Q: What does AM05 give for rhombohedral Ir2MnMg [R-3m]?
A: The magnetic moment is 0.00 μB/atom.

Q: What does r²SCAN+rVV10 give for Sr2NiO3Br [P4/nmm] (on the lattice of Sr2NiO3Cl)?
A: The magnetic moment is 0.14 μB/atom.